Calculated properties

formula	case	functional	remark	EB(F 1s) (adsorbate-free surface E_vac = 0, calibrated to one experimental line) [eV]
fluorinated monoclinic HfO2(001) surface with 7.6 bridging F atoms per nm²	F atom (in F3Si; bonded to Si; one of 2 alike) of reacted SiF4 (split into F3Si (on Hf and O) and F (on Hf)), coverage 0.95 per nm²	r2SCAN ΔSCF on r2SCAN+rVV10 geometries	its lab check passed, but had no case like this; one of several forms of this termination; the surface is metastable, as it has a lower form; other products may be lower	693.27